Within HSE06, MoWSi4 (space group Cmmm) is found to have a formation energy of -0.5 eV per atom.

Within LDA, rhombohedral C₃TiZr₅ (space group R3) (remark: doubtful: it includes the strain energy of another functional's geometry) is found to have a formation energy of -0.6 eV per atom.

rhombohedral Ba₂BiLuO₆ (space group R3̄) was studied in LDA (remark: doubtful: it includes the strain energy of another functional's geometry), where its formation energy equals -2.8 eV per atom.

Within r²SCAN, rhombohedral C₂GaO₆Rb (space group R3̄) is found to have a formation energy of -1.8 eV per atom.